Simulation summary

With BEEF-vdW on rev-vdW-DF2 geometries, we obtain for an ordered monolayer of the phosphonic acid C18H39O3P (R-PO(OH)2 → RPO3H* + H*, R = octadecyl, H* on a surface anion) on adsorbate-free monoclinic HfO$_{2}$(001) surface (remark: not checked against measurements; a small difference, which magnifies errors; at one density or more, protons moved, so the layer isn't quite the equation's product; at one density or more, includes a rearrangement of the surface) a differential reaction energy per molecule from 2.53 to 3.79 molecules/nm² (negative = favorable) of -3.5 eV.
Calculations on gaseous CH3Br (name: bromomethane) with r²SCAN-D4//ωB97X-D3(BJ) (remark: this method's mean absolute error is over its lab check's limit) yield a VIE of 10.38 eV.